At the HSE06 ΔSCF on r2SCAN geometries level, a Zn atom (neighbours O at 1.90, 1.91 and 2.12 Å; H at 1.63 Å; nearest metal Ga at 3.00 Å; 1.63 Å from the defect) at an O vacancy holding two H (charge 0; as two H on metals; the missing O was bonded to 2 Ga and 1 Zn; nearest metals Ga at 1.7 Å, Ga at 1.9 Å, Zn at 2.0 Å, Zn at 3.8 Å and In at 3.9 Å) in a-InGaZnO4 (remark: not checked against measurements; a learned potential made the glass) shows a core-level Zn 2p binding-energy shift (relative to its element's mean in the defect-free film) of 0.43 eV.